DFT results

We ran r²SCAN on the Li2Ca6Zn (133) surface (Fmmm, #69) and found that its surface energy is 0.53 J/m².